r2SCAN run on 4H-SiC, O–C complex (O_C–C_Si), 4H polytype, charge +1, Cs symmetry, local vibrational mode: the 2nd highest of 3, mostly of atoms other than the defect's C and O, in a phonon gap finished: fractional contribution to the mode kinetic energy from one C neighbor 1.58 Å from the defect's C = 0.21, normalised kinetic energy distribution (KED) weight of the C atom contributing more to the mode out of 2 nearby = 0.16, fractional contribution to the mode kinetic energy from one C neighbor 1.57 Å from the defect's C = 0.13, fractional contribution of a nearby carbon atom to the kinetic energy of the mode (lesser of 2 such contributions) = 0.11
r2SCAN run on wurtzite GaN, Mg–Li complex (Mg_Ga–Li_Ga), charge -1, C1 but nearly Cs symmetry, local vibrational mode: the 3rd highest of 5, mostly of atoms other than the defect's Li, in a phonon gap finished: squared amplitude of the normalised mass-weighted eigenvector on one N atom at a distance of 2.17 Å from the defect Li = 0.50, kinetic energy fraction of the mode localized on a Mg atom near the defect = 0.24, fraction of the mode's kinetic energy localized on the defect's Li atom = 0.06, squared amplitude of the normalised mass-weighted eigenvector on one N atom at a distance of 1.95 Å from the defect Li = 0.03
r2SCAN run on orthorhombic HfO2 (space group Pca21, no. 29), H–Ti complex (H_i–Ti_Hf), charge 0, C1 symmetry, local vibrational mode: the 3rd highest of 3, a bend or wag of H across its bond to O (remark: may lie within the host's longitudinal optical band) finished: fraction of the mode's kinetic energy localized on the defect's H atom = 0.68, squared amplitude of the normalised mass-weighted eigenvector on one O atom at a distance of 0.97 Å from the defect H = 0.07
r2SCAN run on hexagonal La2O3, H–Si complex (H_i–Si_La), charge 0, Cs symmetry, local vibrational mode: the 7th highest of 7, shared by the defect's H and Si finished: fraction of the mode's kinetic energy localized on the defect's Si atom = 0.29, fraction of the mode's kinetic energy localized on the defect's H atom = 0.28, squared amplitude of the normalised mass-weighted eigenvector on one O atom at a distance of 1.68 Å from the defect Si = 0.18, proportion of the vibrational mode's kinetic energy carried by an O neighbour 1.65 Å away from the Si of the defect (greatest share of 3 such neighbours) = 0.11, mode kinetic energy fraction on O at 1.65 Å from the defect Si atom (2nd highest value among 3 such neighbors) = 0.05, mode kinetic energy fraction on O at 1.65 Å from the defect Si atom (3rd highest value among 3 such neighbors) = 0.05
r2SCAN run on diamond-cubic Ge, Si–N complex (Si_Ge–N_Ge), at the measured lattice, charge -1, Cs symmetry, local vibrational mode: the 5th highest of 5, an asymmetric Ge-Si-Ge stretch finished: fraction of the mode's kinetic energy localized on the defect's Si atom = 0.73, squared amplitude of the normalised mass-weighted eigenvector on a Ge atom 2.51 Å from the defect Si, larger of 2 such values = 0.08, mode KE fraction on one Ge at 2.51 Å from defect Si (lower of 2 values) = 0.07, fraction of the mode's kinetic energy localized on the defect's N atom = 0.04, mode KE fraction on one Ge (1.98 Å from defect N) = 0.02, displacement angle θ relative to ⟨110⟩ (defect Si) = 3 °
r2SCAN run on wurtzite ZnO, Li–Li complex (Li_i–Li_Zn), charge 0, Cs symmetry, local vibrational mode: the 6th highest of 8, in a phonon gap (remark: the structure may be metastable in r2SCAN) finished: squared amplitude of the normalised mass-weighted eigenvector on one O atom at a distance of 1.82 Å from the defect Li = 0.30, mode KE fraction on one Zn (2.48 Å from defect Li) = 0.09, E_kin(atom)/E_kin(mode) for the defect Li farther from its nearest O = 0.08, KE(O)/KE(mode) for O at 1.95 Å from defect Li (higher ratio of 2 such atoms) = 0.08, modal KE fraction on the defect Li with the smaller d_min(Li–O) = 0.06, squared amplitude of the normalised mass-weighted eigenvector on one O atom at a distance of 1.81 Å from the defect Li = 0.06
r2SCAN run on cubic Y2O3 (space group Ia-3, no. 206), O–Hf complex (O_i–Hf_Y), charge -1, C1 symmetry, local vibrational mode: the 3rd highest of 3, mostly of atoms other than the defect's O (remark: may lie within the host's longitudinal optical band) finished: fraction of the mode's kinetic energy on one O atom 2.65 Å from the defect O atom = 0.18, kinetic energy fraction of the mode localized on an O atom near the defect = 0.07, fraction of the mode's kinetic energy on one O atom 2.49 Å from the defect O atom = 0.06, fraction of the mode's kinetic energy on one O atom 2.58 Å from the defect O atom = 0.06, fraction of the mode's kinetic energy on one O atom 2.53 Å from the defect O atom = 0.05, fraction of the mode's kinetic energy on one O atom 2.71 Å from the defect O atom = 0.04
r2SCAN run on 2H-MoS2 (space group P63/mmc), N on S's site next to W on Mo's site, 2H polytype, at the measured lattice, charge -1, Cs symmetry, local vibrational mode: the 4th highest of 4, mostly of atoms other than the defect's N, in a phonon gap finished: squared amplitude of the normalised mass-weighted eigenvector on a Mo atom 2.03 Å from the defect N, larger of 2 such values = 0.23, mode KE fraction on one Mo at 2.03 Å from defect N (lower of 2 values) = 0.22, mode KE fraction on one W (2.00 Å from defect N) = 0.08, kinetic energy fraction of the mode localized on a S atom near the defect = 0.07
r2SCAN run on ZB InP, Sn–Be complex (Sn_In–Be_In), charge 0, Cs symmetry, local vibrational mode: the 2nd highest of 6 finished: fraction of the mode's kinetic energy localized on the defect's Be atom = 0.82, mode KE fraction on one P (2.28 Å from defect Be) = 0.07, squared amplitude of the normalised mass-weighted eigenvector on a P atom 2.26 Å from the defect Be, larger of 2 such values = 0.04, mode KE fraction on one P at 2.26 Å from defect Be (lower of 2 values) = 0.04, displacement angle θ relative to ⟨100⟩ (defect Be) = 22 °
r2SCAN run on quartz-type GeO2, P–N complex (P_Ge–N_O), charge 0, C1 symmetry, local vibrational mode: the 7th highest of 7, in a phonon gap finished: mode KE fraction on one Ge (1.75 Å from defect N) = 0.02
r2SCAN run on alpha-Al2O3 (space group R-3c, no. 167), C–C complex (C_O–C_O), charge +1, C1 symmetry, local vibrational mode: the only one, mainly a stretch of C-C finished: E_kin(atom)/E_kin(mode) for the other of the two C atoms in the defect = 0.51, proportion of the vibrational mode's kinetic energy carried by one atom of the defect's carbon pair = 0.49, inclination to the c axis of the motion of the other atom of the defect's carbon pair = 41 °
r2SCAN run on zinc-blende GaP (space group F-43m), N on P's site next to interstitial H, charge 0, C3v symmetry, local vibrational mode: the highest of 4, mainly a stretch of N-H finished: fraction of the mode's kinetic energy localized on the defect's H atom = 0.93, fraction of the mode's kinetic energy localized on the defect's N atom = 0.07, displacement angle θ relative to ⟨111⟩ (defect H) = 0 °